DFT results

Crystal  Symmetry  System  Method  Result
PdIr3Ge4  Pm  -  DFT-PBE  average distance from the Ir site to its 10 nearest neighbors 2.737 Å
niobium dioxide (NbO₂)  -  nanosheet  SevenNet-l3i5 (machine-learned potential)  in-plane ⟨Y_2D⟩ 99.12 N/m